DFT results

B3LYP-D4/C-PCM gives the second transition state in the aqueous cleavage of the Si-N bond of Si(OH)3-NHSiH3 (a cluster model of silicon nitride) by HF2⁻ with NH4⁺ (3 further explicit waters, etchant at 1 mol/L, its parts already together, associative path; at this point: H transfer) a Si-N distance (bond to the leaving group) of 1.809 Å and a magnitude of the imaginary frequency of 937 cm-1.
B3LYP-D4/C-PCM gives intermediate 1 for Si-N scission in Si(NH$_{2}$)$_{2}$F-NHSiH$_{3}$ (Si3N4 cluster model) by aqueous HF$_{2}$⁻ (3 further explicit waters, etchant at 1 mol/L, associative path; at this point: adduct) a Si-N distance (bond to the leaving group) of 1.724 Å.
B3LYP-D4/C-PCM gives the second TS of Si-N bond scission by H$_{3}$PO$_{4}$ in aqueous solution (Si(NHSiH$_{3}$)(OH)$_{2}$-NHSiH$_{3}$ cluster model of silicon nitride) (3 further explicit waters, etchant at 1 mol/L, associative path; at this point: Si-N breaks) a Si-N distance (bond to the leaving group) of 2.595 Å and a magnitude of the imaginary frequency of 103 cm-1.
B3LYP-D4/C-PCM gives transition state 3 for aqueous-phase rupture of the Si–N bond by H$_{3}$PO$_{4}$ in a Si(NH$_{2}$)$_{2}$F-NHSiH$_{3}$ cluster representing silicon nitride (2 further explicit waters, etchant at 1 mol/L, associative path; at this point: Si-O forms) a Si-N distance (bond to the leaving group) of 1.709 Å, a magnitude of the imaginary frequency of 79 cm-1, a Si-O distance (forming bond) of 2.830 Å and an angle between the forming bond and the bond to the leaving group of 179 degrees.
B3LYP-D4/C-PCM gives the first transition state in the aqueous cleavage of the Si-N bond of Si(OH)3-N(SiH3)2 (a cluster model of silicon nitride) by NH3 (3 further explicit waters, etchant at 1 mol/L, associative path; at this point: Si-N forms) a Si-N distance (bond to the leaving group) of 1.924 Å, a magnitude of the imaginary frequency of 99 cm-1, a Si-N distance (forming bond) of 2.721 Å and an angle between the forming bond and the bond to the leaving group of 173 degrees.
B3LYP-D4/C-PCM predicts that the second transition state in the aqueous cleavage of the Si-N bond of Si(NHSiH3)3-NH2 (a cluster model of silicon nitride) by water (helped by ethylenediamine) (3 further explicit waters, etchant at 1 mol/L, associative path; at this point: H transfer) has a Si-N distance (bond to the leaving group) of 1.923 Å and a magnitude of the imaginary frequency of 1015 cm-1.
B3LYP-D4/C-PCM gives the third intermediate in the aqueous cleavage of the Si-N bond of Si(NH2)3-NHSi(NH2)3 (a cluster model of silicon nitride) by HF (3 further explicit waters, etchant at 1 mol/L, associative path; at this point: adduct) a Si-N distance (bond to the leaving group) of 2.106 Å, a Si-F distance (new bond) of 1.712 Å and an angle between the new bond and the bond to the leaving group of 178 degrees.
B3LYP-D4/C-PCM gives the intermediate in the aqueous cleavage of the Si-N bond of Si(OH)3-N(SiH3)2 (a cluster model of silicon nitride) by H3PO4 with H3O⁺ (3 further explicit waters, etchant at 1 mol/L, its parts already together, associative path; at this point: adduct) a Si-N distance (bond to the leaving group) of 2.026 Å.
B3LYP-D4/C-PCM gives the first transition state in the aqueous cleavage of the Si-N bond of Si(NH2)3-N(SiH3)2 (a cluster model of silicon nitride) by NH2OH (by its O) (3 further explicit waters, etchant at 1 mol/L, associative path; at this point: Si-O forms) a Si-N distance (bond to the leaving group) of 1.751 Å, a magnitude of the imaginary frequency of 83 cm-1, a Si-O distance (forming bond) of 2.687 Å and an angle between the forming bond and the bond to the leaving group of 173 degrees.
B3LYP-D4/C-PCM predicts that the first transition state in the aqueous cleavage of the Si-N bond of Si(NHSiH3)F2-NHSiH3 (a cluster model of silicon nitride) by HF (3 further explicit waters, etchant at 1 mol/L, associative path; at this point: Si-F forms and 2 H transfers) has a Si-N distance (bond to the leaving group) of 1.694 Å, a magnitude of the imaginary frequency of 149 cm-1, a Si-F distance (forming bond) of 2.414 Å and an angle between the forming bond and the bond to the leaving group of 81 degrees.
B3LYP-D4/C-PCM predicts that the third intermediate in the aqueous cleavage of the Si-N bond of Si(NH2)2(OH)-NHSiH3 (a cluster model of silicon nitride) by HF2⁻ (3 further explicit waters, etchant at 1 mol/L, associative path; at this point: adduct) has a Si-N distance (bond to the leaving group) of 2.006 Å, a Si-F distance (new bond) of 1.719 Å and an angle between the new bond and the bond to the leaving group of 177 degrees.
ωB97X-D3(BJ) predicts that the transition state of the gas-phase reaction Ru(cyclo[CHCHCHCHN])(EtCp) + SiH(NH2)3 → RuH(EtCp) + Si(NH2)3(cyclo[NCHCHCHCH]) (singlet path; second reactant: a molecular model of a hydride on nitride; surface modeled: silicon nitride) (remark: another of the model's groups binds in the highest saddle, which may lie too low) has a Si-N distance (forming bond) of 1.93 Å and a Si-N Mayer bond order (forming bond) of 0.71.